1. NiAs-type SnCu, Au replacing Cu (Au_Cu), 25% Au-doped: DFT-LDA mean density of states in a window of roughly ±0.4 eV centred on EF 0.320 states/eV per atom
2. K2AgAs [Cmcm]: HSE06@PBE theoretical band-gap energy 1.82 eV